Crystal; Space group; Case; Method; Remark; Mean Fermi velocity [10⁵ m/s]
IrAl3; No. 166; -1.6% uniaxial strain along [1-100]; PBEsol; doubtful; 6.380